Ga4BAs3Sb2 in R3m, rhombohedral, (11-20) slab, thickness t = 8.0 Å by HISS => conduction band minimum below the vacuum level 3.98 eV